DFT results

| crystal | case | method | remark | initial-state O 1s binding-energy shift (relative to its element's mean in the defect-free film) [eV] | initial-state O 1s binding-energy shift (relative to the same atom without the defect) [eV] |
|---|---|---|---|---|---|
| non-crystalline In–Ga–Zn oxide with [In]:[Ga]:[Zn] = 2:1:1 | O atom (bonded to 2 Ga and 1 Zn; 3.07 Å from the defect) at an O vacancy holding one H (charge -1; as H on metal; the missing O was bonded to 2 In and 1 Ga; nearest metals Ga at 1.5 Å, In at 1.7 Å, In at 2.3 Å, Ga at 3.8 Å and In at 3.9 Å) | r²SCAN | not checked against measurements; a learned potential made the glass; metals trap two of the electrons, and in HSE06 such forms are almost never as stable as charge +1; without the cell's charged background, about 0.2 eV higher per unit of positive charge; with the core hole its sign may differ | 0.17 | -0.18 |
| amorphous In-Ga-Zn oxide (In:Ga:Zn = 2:1:2) | O atom (bonded to 2 In and 1 Zn; to 3 In and 1 Zn without the defect; 3.32 Å from the defect) at an O vacancy (charge +2; the missing O was bonded to 3 In; nearest metals In at 2.2 Å, In at 2.9 Å, In at 3.0 Å, Zn at 3.1 Å and Ga at 3.6 Å) | r²SCAN | not checked against measurements; a learned potential made the glass; without the cell's charged background, about 0.2 eV higher per unit of positive charge; with the core hole its sign may differ | -0.33 | -0.22 |
| a-InGaZnO4 cooled at a rate of 270 × 10¹² K/s | O atom (bonded to 1 In, 1 Ga and 2 Zn; 2.50 Å from the defect) at interstitial H (charge -1; as H on metal; nearest metals In at 1.8 Å, Zn at 2.1 Å, In at 2.8 Å, Ga at 3.1 Å and Zn at 3.3 Å) | r²SCAN | not checked against measurements; a learned potential made the glass; usually not the lowest form at this charge; includes a lasting rearrangement of the glass; without the cell's charged background, about 0.2 eV higher per unit of positive charge; with the core hole its sign may differ | 0.31 | -0.05 |
| amorphous Ga-Zn-O with Ga:Zn = 5:1 | O atom (bonded to 4 Ga; to 3 Ga without the defect; 2.92 Å from the defect) at an O vacancy (charge 0; the missing O was bonded to 3 Ga; nearest metals Ga at 1.4 Å, Ga at 1.5 Å, Ga at 2.1 Å, Ga at 3.2 Å and Ga at 3.3 Å) | r²SCAN | not checked against measurements; a learned potential made the glass; with the core hole its sign may differ | 0.37 | 0.33 |
| non-crystalline In–Ga–Zn oxide with [In]:[Ga]:[Zn] = 1:4:1 | O atom (bonded to 1 In and 3 Ga; to 1 In and 2 Ga without the defect; 2.84 Å from the defect) at interstitial H (charge -1; as H on metal; nearest metals Ga at 1.6 Å, Ga at 1.7 Å, Ga at 2.9 Å, Ga at 3.1 Å and Ga at 3.2 Å) | r²SCAN | not checked against measurements; a learned potential made the glass; usually not the lowest form at this charge; without the cell's charged background, about 0.2 eV higher per unit of positive charge; with the core hole its sign may differ | 0.14 | 0.23 |
| amorphous Ga-Zn-O with Ga:Zn = 2:1 | O atom (bonded to 3 Ga; 2.66 Å from the defect) at an O vacancy holding two H (charge +2; as one H on metal and a hydroxyl; the missing O was bonded to 3 Ga; nearest metals Ga at 1.6 Å, Ga at 2.0 Å, Ga at 2.3 Å, Zn at 3.1 Å and Ga at 3.2 Å) | r²SCAN | not checked against measurements; a learned potential made the glass; without the cell's charged background, about 0.2 eV higher per unit of positive charge; with the core hole its sign may differ | 0.40 | 0.13 |
| amorphous In-Ga-Zn oxide (In:Ga:Zn = 3:1:2) | O atom (bonded to 3 In and 1 Ga; 3.98 Å from the defect) at interstitial H (charge -1; as a hydroxyl; nearest metals Ga at 2.4 Å, In at 2.6 Å, In at 2.7 Å, Zn at 3.3 Å and In at 3.6 Å) | r²SCAN | not checked against measurements; a learned potential made the glass; it may ionize in a larger cell; metals trap two of the electrons, and in HSE06 such forms are almost never as stable as charge +1; without the cell's charged background, about 0.2 eV higher per unit of positive charge; with the core hole its sign may differ | 0.09 | -0.01 |
| amorphous In-Ga-O with In:Ga = 3:1 | O atom (bonded to 2 In and 1 Ga; 3.55 Å from the defect) at an O vacancy (charge 0; the missing O was bonded to 3 In; nearest metals In at 1.8 Å, In at 2.2 Å, In at 2.3 Å, In at 2.8 Å and Ga at 3.8 Å) | r²SCAN | not checked against measurements; a learned potential made the glass; with the core hole its sign may differ | 0.17 | 0.09 |